With DFT-r2SCAN, we obtain for pyrite-type PtP₂ (Pa3̄, no. 205) an ε(0) of 20.0. With r²SCAN+rVV10, we obtain for anti-K2NiF4-type K₄OBr₂ an ε(0) of 7.8. With DFT-r2SCAN, we obtain for NaBaTeF (P4/nmm, no. 129) an ε(0) of 10.4. Calculations on RbHgF3 (P63/mmc) with DFT-r2SCAN yield an ε(0) of 6.7. Calculations on RbAt (Fm-3m) with r²SCAN+rVV10 yield an ε(0) of 4.8. Calculations on perovskite CaSnO₃ with DFT-r2SCAN yield an ε(0) of 16.3. Measurements on it find a static permittivity of 14 (ceramic). Calculations on Li2Si6O13 (Aem2) with r²SCAN+rVV10 yield an ε(0) of 4.5. With DFT-r2SCAN, we obtain for B1 NaCl an ε(0) of 5.6. Measurements on it find a static permittivity of 5.9 (halite, 100 Hz to 10 MHz). Calculations on LuTiO₃I (C2/m, no. 12) with r²SCAN+rVV10 yield an ε(0) of 15.7. With r²SCAN+rVV10, we obtain for UV₂O₈ (C2/m, no. 12) an ε(0) of 46.2. With DFT-r2SCAN, we obtain for LiBaCoH6 (R3m) an ε(0) of 14.3. Calculations on Rb₂MgGeCl₆ (R3̄, no. 148) with r²SCAN+rVV10 yield an ε(0) of 16.4. With r²SCAN+rVV10, we obtain for Hg₂Zn₃(CN)₄Cl₂ (Cm, no. 8) an ε(0) of 5.3. With DFT-r2SCAN, we obtain for Na2Al2Si3O10·2H2O (Fdd2) an ε(0) of 4.7. Experimentally, it has a static permittivity of 5.5 (natrolite). With DFT-r2SCAN, we obtain for natisite-type Na₂TiGeO₅ an ε(0) of 10.7. With DFT-r2SCAN, we obtain for RhPS (Pca21) an ε(0) of 18.0. With DFT-r2SCAN, we obtain for Hf(CN₂)₂ (Pbcn, no. 60) an ε(0) of 11.7. Calculations on NaAlF₄ (Pnc2, no. 30) with DFT-r2SCAN yield an ε(0) of 6.3. Calculations on kalsilite (KAlSiO₄) (P6₃, no. 173) with r²SCAN+rVV10 yield an ε(0) of 5.8. With DFT-r2SCAN, we obtain for Cs₂W₃O₉(TeO₃) (P6₃, no. 173) an ε(0) of 21.2. Calculations on Cs2NaSbS4 (I-42m) with r²SCAN+rVV10 yield an ε(0) of 6.7. With DFT-r2SCAN, we obtain for Ga₃O₃(PO₄) (R3m, no. 160) an ε(0) of 8.8. Calculations on TlInS₂ (Fd3̄m, no. 227) with r²SCAN+rVV10 yield an ε(0) of 29.5. In experiments on TlInS2 (C2/c), the static permittivity is 16 (single crystal, along c, approximate, weakly dependent on temperature and frequency). Calculations on InI (Cmcm) with DFT-r2SCAN yield an ε(0) of 49.8. Experiment gives it a static permittivity of 26 (orthorhombic, 298 K).